formula; space group; system; theory; remark; theoretical E_gap [eV]
K2SnO3; Pnma; +3% biaxial strain in the (100) plane; DFT-PBE; -; 2.3
ScGe₂SbS₅; P3m1; -; vdW-DF; -; 1.0
NbTaO₅; P2₁/m; -; HSE06@PBE; doubtful: the step to a band edge, which was taken from another method's bands, may not hold here; 4.0
OsPt2; Immm; -; DFT-r2SCAN; -; 0.0